First-principles data

| Crystal | Symmetry | System | Method | Remark | log10 of the mass-transport (not tracer) diffusion coefficient of whole formula units in cm²/s at 300 °C along the c axis | log10 of the mass-transport (not tracer) diffusion coefficient of whole formula units in cm²/s at 400 °C along the c axis |
|---|---|---|---|---|---|---|
| YAl$_3$ | P6$_3$/mmc, No. 194 | 0.2 at.% excess Al | RPBE + transition-state theory with r2SCAN vibrations | the same calculation in r2SCAN missed its lab check on diffusion in compounds; a lower path may exist | -29.0 | -24.9 |